We ran transition-state theory on optB88-vdW//r2SCAN+rVV10 (no better than guessing on published processes) on the initial uptake of tetrakis(dimethylamido)hafnium after the inhibitor trimethoxy(propyl)silane (100 Pa; a layer with a one-molecule gap in each cell wherever it stays) on clean W(110) surface versus an a-TiO$_{2}$ surface with 4.1 OH groups per nm² (under 10 Pa of precursor) (remark: r2SCAN+rVV10 missed its lab check on sticking probabilities; first steps on ideal surfaces, not a film's selectivity; one patch of a glass that a learned potential made; this approach missed its lab check on selectivity; uptake on TiO2 is rough) and found that its log10 of the uptake rate on W(110) over that on TiO2 (150 °C) is 0.0.